Simulation summary

a mean-field microkinetic model on r²SCAN+rVV10//rev-vdW-DF2 (worse than guessing on published processes) gives thermal ALD of ruthenium on the Ru(0001) surface by successive exposures to Ru(1,5-cyclooctadiene)(CO)$_3$, O$_2$ and finally NH$_3$ (doses: 10 Pa for 2 s then 100 Pa for 10 s then 100 Pa for 10 s, with 5 s purges, cod: 1,5-cyclooctadiene) (remark: this model missed its lab check; the model has no sink for the precursor's carbon, so any that stays limits growth; self-limited growth) a net growth per cycle (GPC) of Ru at 400 °C of 2.4 atoms/nm².